DFT results

Zr₃O [P6₃22], (112̄0) face, 8.4-Å-thick slab by SevenNet-0 (machine-learned potential) -> surface energy 1.84 J/m^2
Hf₂CSb [R3̄m], (112̄0) face, 10.1-Å-thick slab by hybrid DFT (HSE06) (remark: doubtful: it includes the strain energy of another functional's geometry) -> surface energy 1.79 J/m^2